FeNi$_{5}$O$_{6}$ in C2/m by DFT (PBE) (remark: not the ground state; doubtful) => density of states within about 0.4 eV of the Fermi energy 0.591 states/eV per atom, near-E$_{F}$ spin polarization -47.32 %
3C-silicon carbide, +2% equibiaxial strain in (111) by Tersoff (force field) => energy relative to the unstrained structure 13.93 meV per atom, avg. in-plane stress (+ = tension) 11.00 GPa
SnGe$_{2}$N$_{4}$ in Imma, +1.5% equibiaxial strain in (001) by DFT (PBE) => volume per atom 11.6 Å^3/atom
CsLiTa2O6 in Fm-3m, at 2.5 GPa by DFT (PBEsol) => bulk modulus B$_{0}$ 212 GPa